According to HSE06-D3(BJ)//r2SCAN+rVV10, the etch reaction 1/2 Ga2O3(s) + 3 HCl(g) + 2 THF(g) → GaCl3(THF)2(g) + 1.5 H2O(g) of periodic bulk crystal of Ga2O3 (space group C2/m) (remark: only r2SCAN+rVV10 has a lab check's verdict) has an overall reaction energy per removed atom of -1.73 eV.
According to RPBE//r2SCAN+rVV10, the reaction Li* + F* + iPrOH(g) → Li vacancy + Li(OiPr)(g) + HF(g) at a top Li atom (originally bonded to 5 F) on LiF(100) (1.18 nm² cell) (remark: r2SCAN+rVV10 missed its lab check on which materials etch) has an overall reaction energy per removed atom of 3.97 eV.
At the rev-vdW-DF2//r2SCAN+rVV10 level, the reaction Hf* + 4 F* + 3 H2O(g) → Hf vacancy + HfF(OH)3(g) + 3 HF(g) at a top Hf atom (originally bonded to 6 F) on (100) surface of HfF4 (lateral cell area of 1.52 nm²) (remark: r2SCAN+rVV10 missed its lab check on which materials etch) shows an overall reaction energy per removed atom of 4.26 eV.
At the RPBE//r2SCAN+rVV10 level, the etch reaction CdF2(s) + 2 H(Me2amd)(g) → Cd(Me2amd)2(g) + 2 HF(g) (Me2amd = N,N'-dimethylacetamidinate) of periodic bulk crystal of CdF2 (space group Fm-3m) (remark: only r2SCAN+rVV10 has a lab check's verdict) shows an overall reaction energy per removed atom of 1.79 eV.
According to RPBE//r2SCAN+rVV10, the etch reaction YF3(s) + 2 HCOOH(g) → YF(HCOO)2(g) + 2 HF(g) of periodic bulk crystal of YF3 (space group Pnma) (remark: only r2SCAN+rVV10 has a lab check's verdict) has an overall reaction energy per removed atom of 2.37 eV.
According to ωB97M-V//r2SCAN+rVV10, the reaction Sn* + 4 F* + 2 NH3(g) → Sn vacancy + SnF2(NH2)2(g) + 2 HF(g) at a top Sn atom (originally bonded to 6 F) on (001) surface of SnF4 (lateral cell area of 1.65 nm²) (remark: r2SCAN+rVV10 missed its lab check on which materials etch) has an overall reaction energy per removed atom of 4.97 eV.
At the r2SCAN+rVV10 level, the etch reaction Co(s) + 2 Hhfac(g) → Co(hfac)2(g) + H2(g) of bulk Co (space group P63/mmc) (remark: another spin state is close in energy) shows an overall reaction energy per removed atom of 0.06 eV.
According to ωB97M-V//r2SCAN+rVV10, the reaction Mg* + 2 iPrOH(g) → Mg vacancy holding 2 H + Mg(OiPr)2(g) at a top Mg atom (originally bonded to 5 O) on (100)-oriented MgO with a clean surface (lateral cell area of 1.41 nm²) (remark: r2SCAN+rVV10 missed its lab check on which materials etch) has an overall reaction energy per removed atom of 2.82 eV.
At the RPBE//r2SCAN+rVV10 level, the reaction Zr* + 4 F* + 4 CF3COOH(g) → Zr(CF3COO)4(g) + 4 HF(g) at the added Zr atom (originally bonded to 6 F) on β-ZrF4(100) bearing one additional ZrF4 unit (lateral cell area of 1.54 nm²) (remark: r2SCAN+rVV10 missed its lab check on which materials etch) shows an overall reaction energy per removed atom of 1.65 eV.
At the ωB97M-V//r2SCAN+rVV10 level, the etch reaction GaF3(s) + 3 Htfac(g) → Ga(tfac)3(g) + 3 HF(g) (tfac = trifluoroacetylacetonate) of bulk GaF3 (space group R-3c) (remark: only r2SCAN+rVV10 has a lab check's verdict) shows an overall reaction energy per removed atom of 1.23 eV.
According to rev-vdW-DF2//r2SCAN+rVV10, the etch reaction LaCl3(s) + 2 HI(g) → LaClI2(g) + 2 HCl(g) of periodic bulk crystal of LaCl3 (space group P63/m) (remark: only r2SCAN+rVV10 has a lab check's verdict) has an overall reaction energy per removed atom of 3.31 eV.
According to ωB97M-V//r2SCAN+rVV10, the reaction Al* + 3 F* + NMe3(g) → Al vacancy + AlF3(NMe3)(g) at a top Al atom (originally bonded to 5 F) on α-AlF3(01-12) at its fivefold site (1.92 nm² cell) (remark: not checked against measurements) has an overall reaction energy per removed atom of 3.40 eV.
At the r2SCAN+rVV10 level, the reaction Sn* + 4 F* + 4 Zn(C2H5)2(g) → Sn vacancy + Sn(C2H5)4(g) + 4 ZnF(C2H5)(g) at a top Sn atom (originally bonded to 5 O and 1 F) on fluorinated rutile SnO2(110) surface with F coverage of 9.3 nm⁻² (lateral cell area of 1.29 nm²) (remark: this method missed its lab check on which materials etch; sensitive to the slab's thickness) shows an overall reaction energy per removed atom of 4.17 eV.
At the RPBE//r2SCAN+rVV10 level, the reaction Al* + 3 F* + 2 CF3COOH(g) → Al vacancy + AlF(CF3COO)2(g) + 2 HF(g) at a top Al atom (originally bonded to 3 F and 3 O) on (0001) surface of fluorinated α-Al2O3, 10.2 F atoms/nm² (on a reconstructed surface, cell area 1.37 nm²) (remark: r2SCAN+rVV10 missed its lab check on which materials etch; the surface has many rebuilt forms, and lower ones may exist) shows an overall reaction energy per removed atom of 3.00 eV.
At the rev-vdW-DF2//r2SCAN+rVV10 level, the reaction In* + 3 F* + en(g) → In vacancy + InF3(en)(g) (en = ethylenediamine) at a top In atom (originally bonded to 3 O and 3 F) on fluorinated bixbyite In2O3(111), with 3.4 F per nm² (1.78 nm² cell) (remark: not checked against measurements) shows an overall reaction energy per removed atom of 3.51 eV.
According to RPBE//r2SCAN+rVV10, the etch reaction CaO(s) + 2 CH3OH(g) → Ca(OCH3)2(g) + H2O(g) of periodic bulk crystal of CaO (space group Fm-3m) (remark: only r2SCAN+rVV10 has a lab check's verdict) has an overall reaction energy per removed atom of 1.81 eV.